Simulation summary

VMo2 in C2/m, monoclinic, (001) slab, film thickness 17.4 Å
functional: r²SCAN
mean nearest-neighbour distance: 2.618 Å
film thickness (nucleus to nucleus): 15.24 Å
separation of the closest pair of atoms: 2.555 Å

Sr4RhAg2 in C2/m, monoclinic, (110) slab, film thickness 13.2 Å
functional: r²SCAN
mean nearest-neighbour distance: 2.915 Å
film thickness (nucleus to nucleus): 12.14 Å
separation of the closest pair of atoms: 2.831 Å

PdNiAu6 in I4/mmm, tetragonal, (100) slab, film thickness 6.0 Å
functional: PBEsol
mean nearest-neighbour distance: 2.725 Å
film thickness (nucleus to nucleus): 4.143 Å
separation of the closest pair of atoms: 2.601 Å

ScNbC2 in P63/mmc, hexagonal, (11-20) slab, film thickness 8.0 Å
functional: r²SCAN
mean nearest-neighbour distance: 2.040 Å
film thickness (nucleus to nucleus): 6.509 Å
separation of the closest pair of atoms: 1.567 Å